Simulation summary

When tetragonal MgSiSb₂ [No. 122] is calculated with r²SCAN, the enthalpy of formation is -0.1 eV per atom.